amorphous InGaZnO_x (In/Ga/Zn molar ratio 4/1/1), O atom (neighbours Ga at 1.90 Å (which has 4 O), In at 2.23 Å (5 O), In at 2.26 Å (6 O), In at 2.28 Å (6 O); 3.59 Å from the defect) at an O vacancy with one H 4.2 Å away (charge -1; as H on metal; the missing O was bonded to 1 In and 2 Ga; the metals nearest to the vacant site are Zn at 1.7 Å, In at 1.8 Å, In at 2.3 Å, In at 2.4 Å and Ga at 3.5 Å)
functional: r²SCAN
remark: such values missed their lab check; a learned potential made the glass; metals trap two of the electrons, and in HSE06 such forms are almost never as stable as charge +1
¹⁷O quadrupole coupling constant (C_Q): 2.14 MHz
quadrupolar asymmetry parameter η_Q: 0.16

amorphous ternary oxide containing indium and gallium in a mole ratio of 1 to 5, O atom (bonded to 1 In and 3 Ga; 2.92 Å from the defect) at an O vacancy holding one H (charge +1; as H on metal; the missing O was bonded to 3 Ga; nearest metals Ga at 2.0 Å, Ga at 2.1 Å, Ga at 2.2 Å, In at 3.5 Å and In at 3.7 Å)
functional: r²SCAN
remark: such values missed their lab check; a learned potential made the glass; the sign means little, as η is near 1
¹⁷O quadrupole coupling constant (C_Q): -2.56 MHz
quadrupolar asymmetry parameter η_Q: 0.96

amorphous InGaZnO_x (In/Ga/Zn molar ratio 3/2/1), O atom (bonded to 1 In and 2 Ga; 2.65 Å from the defect) at an O vacancy holding one H (charge -1; as H on metal; the missing O was bonded to 2 In and 2 Ga; nearest metals Ga at 1.6 Å, Ga at 1.7 Å, In at 2.5 Å, In at 2.9 Å and In at 3.5 Å)
functional: r²SCAN
remark: such values missed their lab check; a learned potential made the glass; metals trap two of the electrons, and in HSE06 such forms are almost never as stable as charge +1; includes a lasting rearrangement of the glass
¹⁷O quadrupole coupling constant (C_Q): 5.56 MHz
quadrupolar asymmetry parameter η_Q: 0.11

amorphous InGaZnO_x (In/Ga/Zn molar ratio 1/4/1), O atom (bonded to 3 Ga; 2.65 Å from the defect) at an O vacancy (charge 0; the missing O was bonded to 1 In, 2 Ga and 1 Zn; nearest metals Ga at 1.5 Å, Zn at 1.7 Å, Ga at 2.3 Å, In at 2.3 Å and Ga at 3.5 Å)
functional: HSE06 on r2SCAN geometries
remark: such values missed their lab check; a learned potential made the glass
¹⁷O quadrupole coupling constant (C_Q): 4.89 MHz

amorphous ternary oxide containing gallium and zinc in a mole ratio of 2 to 1, O atom (bonded to 3 Ga and 1 Zn at 1.89 to 2.08 Å), defect-free, quenched sample 5
functional: LAK on r2SCAN geometries
remark: such values missed their lab check; a learned potential made the glass
¹⁷O quadrupole coupling constant (C_Q): -1.59 MHz

amorphous ternary oxide containing indium and zinc in a mole ratio of 5 to 1, O atom (bonded to 3 In; 3.34 Å from the defect) at an O vacancy holding two H (charge 0; as two H on metals; the missing O was bonded to 3 In; nearest metals In at 1.8 Å, In at 2.3 Å, In at 2.4 Å, In at 3.1 Å and In at 3.3 Å)
functional: r²SCAN
remark: such values missed their lab check; a learned potential made the glass
¹⁷O quadrupole coupling constant (C_Q): 4.82 MHz
quadrupolar asymmetry parameter η_Q: 0.41

amorphous InGaZnO_x (In/Ga/Zn molar ratio 10/1/1), O atom (neighbours Ga at 1.88 Å (which has 4 O), Zn at 1.97 Å (4 O), In at 2.22 Å (5 O), In at 2.33 Å (5 O); 2.85 Å from the defect) at interstitial H (charge -1; as H on metal; nearest metals In at 1.8 Å, Zn at 2.7 Å, In at 2.9 Å, In at 3.3 Å and Ga at 3.3 Å)
functional: r²SCAN
remark: such values missed their lab check; a learned potential made the glass; the structure isn't a minimum in HSE06; usually not the lowest form at this charge
¹⁷O quadrupole coupling constant (C_Q): -2.67 MHz
quadrupolar asymmetry parameter η_Q: 0.28

amorphous form of In2O3, O atom (bonded to 4 In at 2.08 to 2.29 Å) (the lower in coupling of 2 such), defect-free, quenched sample 6
functional: r2SCAN with semicore states
remark: such values missed their lab check; a learned potential made the glass
¹⁷O quadrupole coupling constant (C_Q): -2.28 MHz

amorphous InGaZnO_x (In/Ga/Zn molar ratio 2/3/1), O atom (bonded to 1 In and 2 Ga at 1.84 to 2.23 Å), defect-free, quenched sample 6
functional: r2SCAN with semicore states
remark: such values missed their lab check; a learned potential made the glass
¹⁷O quadrupole coupling constant (C_Q): 5.49 MHz

amorphous ternary oxide containing indium and zinc in a mole ratio of 1 to 2, O atom (bonded to 1 In and 3 Zn; 2.66 Å from the defect) at an O vacancy holding one H (charge +1; as H on metal; the missing O was bonded to 1 In and 3 Zn; nearest metals Zn at 1.7 Å, In at 1.9 Å, Zn at 2.2 Å, Zn at 2.7 Å and In at 3.3 Å)
functional: HSE06 on r2SCAN geometries
remark: such values missed their lab check; a learned potential made the glass
¹⁷O quadrupole coupling constant (C_Q): -3.35 MHz

amorphous Ga-Zn oxide (Ga:Zn = 5:1), O atom (bonded to 2 Ga and 2 Zn; to 2 Ga and 1 Zn without the defect; 2.45 Å from the defect) at interstitial H (charge -1; as a hydroxyl; nearest metals Zn at 2.5 Å, Ga at 2.5 Å, Ga at 2.5 Å, Ga at 2.6 Å and Ga at 2.8 Å)
functional: HSE06 on r2SCAN geometries
remark: such values missed their lab check; a learned potential made the glass; metals trap two of the electrons; includes a lasting rearrangement of the glass
¹⁷O quadrupole coupling constant (C_Q): -3.16 MHz

amorphous In-Ga-Zn oxide (In:Ga:Zn = 5:1:6), O atom (bonded to 1 In, 1 Ga and 2 Zn at 1.89 to 2.20 Å), defect-free, quenched sample 7
functional: LAK on r2SCAN geometries
remark: such values missed their lab check; a learned potential made the glass
¹⁷O quadrupole coupling constant (C_Q): -1.86 MHz

amorphous ternary oxide containing indium and gallium in a mole ratio of 1 to 2, O atom (bonded to 1 In and 3 Ga; 2.69 Å from the defect) at an O vacancy holding one H (charge +1; as H on metal; the missing O was bonded to 3 Ga; nearest metals Ga at 1.9 Å, Ga at 2.3 Å, Ga at 2.7 Å, Ga at 2.9 Å and Ga at 2.9 Å)
functional: HSE06 on r2SCAN geometries
remark: such values missed their lab check; a learned potential made the glass
¹⁷O quadrupole coupling constant (C_Q): 3.64 MHz

amorphous InGaZnO_x (In/Ga/Zn molar ratio 5/1/3), O atom (bonded to 2 In, 1 Ga and 1 Zn; 3.59 Å from the defect) at an O vacancy with one H 2.5 Å away (charge -1; as H on metal; the missing O was bonded to 2 In, 1 Ga and 1 Zn; the metals nearest to the vacant site are In at 1.8 Å, In at 1.9 Å, In at 2.7 Å, In at 3.3 Å and Ga at 3.6 Å)
functional: LAK on r2SCAN geometries
remark: such values missed their lab check; a learned potential made the glass; it may ionize in a larger cell; metals trap two of the electrons, and in HSE06 such forms are almost never as stable as charge +1
¹⁷O quadrupole coupling constant (C_Q): 2.30 MHz

amorphous ternary oxide containing indium and zinc in a mole ratio of 1 to 5, O atom (bonded to 2 In and 2 Zn; 2.91 Å from the defect) at interstitial H (charge -1; as H on metal; nearest metals In at 1.8 Å, Zn at 2.7 Å, In at 2.8 Å, Zn at 2.9 Å and Zn at 2.9 Å)
functional: r²SCAN
remark: such values missed their lab check; a learned potential made the glass; usually not the lowest form at this charge; includes a lasting rearrangement of the glass
¹⁷O quadrupole coupling constant (C_Q): -3.06 MHz
quadrupolar asymmetry parameter η_Q: 0.49

amorphous In-Ga oxide (In:Ga = 1:1), O atom (bonded to 2 In and 1 Ga; 3.48 Å from the defect) at an O vacancy (charge 0; the missing O was bonded to 1 In and 2 Ga; nearest metals Ga at 1.5 Å, In at 1.6 Å, Ga at 2.6 Å, Ga at 3.3 Å and In at 3.4 Å)
functional: LAK on r2SCAN geometries
remark: such values missed their lab check; a learned potential made the glass
¹⁷O quadrupole coupling constant (C_Q): 5.98 MHz